Computed values

Formula & Symmetry & Functional & Remark & Bulk over shear modulus & Longitudinal sound speed [km/s] & Transverse sound speed [km/s] & Mean sound speed [km/s] & Debye temperature [K] & Minimum lattice thermal conductivity [W/(m K)] \\
\hline
MnMgSiO$_5$ & P$\bar{1}$ & r²SCAN+U & - & 1.53 & 7.82 & 4.62 & 5.11 & 710 & 2.1 \\
Ca4InGe3 & Pmm2 & DFT (r2SCAN) & metallic, and in good metals electrons carry most of the heat & 1.36 & 4.89 & 2.98 & 3.29 & 330 & 0.68 \\
Ru$_2$ZrSc$_3$ & P4/mmm & DFT (r2SCAN) & metallic, and in good metals electrons carry most of the heat & 2.22 & 5.16 & 2.74 & 3.06 & 342 & 0.83 \\
DyKS$_2$ & R$\bar{3}$m & r²SCAN+rVV10 & - & 1.53 & 4.65 & 2.75 & 3.05 & 309 & 0.65 \\
RbEuSiS4 & P212121 & r²SCAN+rVV10 & - & 1.85 & 3.41 & 1.91 & 2.13 & 214 & 0.46 \\
Hf$_2$BC & Cmcm & DFT (r2SCAN) & metallic, and in good metals electrons carry most of the heat & 1.32 & 5.98 & 3.67 & 4.05 & 515 & 1.4 \\
TiCsCl$_3$ & C2/m & r²SCAN+U+rVV10 & - & 2.19 & 3.08 & 1.64 & 1.83 & 180 & 0.39 \\
AlNi$_6$Cr & P4/mmm & DFT (r2SCAN) & metallic, and in good metals electrons carry most of the heat & 2.05 & 6.33 & 3.44 & 3.84 & 515 & 1.5 \\
SrBi$_6$O$_{20}$P$_4$ & P$\bar{1}$ & DFT (r2SCAN) & - & 1.72 & 4.15 & 2.37 & 2.64 & 328 & 0.86 \\
ZnIn5Te8 & C2 & r²SCAN+rVV10 & metallic, and in good metals electrons carry most of the heat & 2.75 & 2.42 & 1.20 & 1.34 & 122 & 0.25 \\
CrVO4-type VPO4 & Cmcm & r²SCAN+U & - & 1.73 & 7.50 & 4.29 & 4.76 & 642 & 1.8 \\
CaPtAuAl5 & Imm2 & DFT (r2SCAN) & metallic, and in good metals electrons carry most of the heat & 1.83 & 5.10 & 2.87 & 3.19 & 359 & 0.86 \\
Zn$_5$Zr$_4$Sc & P4/mmm & DFT (r2SCAN) & metallic, and in good metals electrons carry most of the heat & 2.22 & 5.07 & 2.69 & 3.00 & 339 & 0.84 \\
Ti$_7$Ca$_2$O$_{16}$ & R$\bar{3}$ & DFT (r2SCAN) & - & 2.13 & 8.90 & 4.78 & 5.34 & 728 & 2.2 \\
ZnTb & Pm$\bar{3}$m & DFT (r2SCAN) & metallic, and in good metals electrons carry most of the heat & 1.97 & 3.61 & 1.98 & 2.21 & 233 & 0.53 \\
La$_6$AsTe$_5$ & C2/m & r²SCAN+rVV10 & metallic, and in good metals electrons carry most of the heat & 2.07 & 3.93 & 2.13 & 2.38 & 221 & 0.44 \\
Sr2ZnAl & Amm2 & DFT (r2SCAN) & metallic, and in good metals electrons carry most of the heat & 1.74 & 3.86 & 2.20 & 2.44 & 228 & 0.45 \\
AuTa$_2$C & R$\bar{3}$m & DFT (r2SCAN) & metallic, and in good metals electrons carry most of the heat & 2.35 & 4.73 & 2.47 & 2.76 & 335 & 0.89 \\
PdNiMg$_4$ & P4/mmm & DFT (r2SCAN) & metallic, and in good metals electrons carry most of the heat & 1.80 & 5.13 & 2.89 & 3.22 & 372 & 0.91 \\
In$_2$Sc$_5$Te$_2$ & Cmce & DFT (r2SCAN) & metallic, and in good metals electrons carry most of the heat & 1.84 & 4.67 & 2.62 & 2.92 & 301 & 0.66 \\
ZnN$_4$H$_8$Cl$_2$ & C2/m & r²SCAN+rVV10 & - & 1.92 & 4.80 & 2.66 & 2.96 & 421 & 1.3 \\
SnKRbSeS$_2$ & P$\bar{1}$ & r²SCAN+rVV10 & - & 2.40 & 2.90 & 1.50 & 1.68 & 158 & 0.33 \\
CoCu$_2$Ba$_2$O$_2$S$_2$ & I4/mmm & DFT (r2SCAN) & - & 1.98 & 4.89 & 2.68 & 2.99 & 345 & 0.85 \\
InAuAg$_4$ & C2/m & DFT (r2SCAN) & metallic, and in good metals electrons carry most of the heat & 4.11 & 3.47 & 1.49 & 1.68 & 191 & 0.52 \\
InNb$_5$ & Cmmm & DFT (r2SCAN) & metallic, and in good metals electrons carry most of the heat & 2.82 & 5.25 & 2.58 & 2.89 & 326 & 0.83 \\
Al$_9$Co$_2$Eu & P6/mmm & DFT (r2SCAN) & metallic, and in good metals electrons carry most of the heat & 1.40 & 6.59 & 3.99 & 4.41 & 509 & 1.2 \\
GaZn$_2$Y$_8$ & C2/m & DFT (r2SCAN) & metallic, and in good metals electrons carry most of the heat & 2.45 & 3.94 & 2.03 & 2.27 & 224 & 0.49 \\
Pu$_3$SrRb$_4$O$_{12}$ & Im$\bar{3}$m & DFT (r2SCAN) & - & 1.82 & 4.95 & 2.79 & 3.10 & 364 & 0.91 \\
Sc$_5$AgTe$_8$ & F$\bar{4}$3m & r²SCAN+rVV10 & - & 3.92 & 3.68 & 1.60 & 1.81 & 171 & 0.39 \\
Ni$_6$Y$_3$Si$_2$ & Im$\bar{3}$m & DFT (r2SCAN) & metallic, and in good metals electrons carry most of the heat & 1.76 & 5.80 & 3.29 & 3.66 & 441 & 1.1 \\
TaTiScO$_6$ & P4$_2$nm & DFT (r2SCAN) & - & 2.00 & 7.61 & 4.17 & 4.65 & 616 & 1.8 \\
Sr2Au3Ga4Si2 & Cmmm & DFT (r2SCAN) & metallic, and in good metals electrons carry most of the heat & 2.35 & 3.89 & 2.03 & 2.27 & 245 & 0.58 \\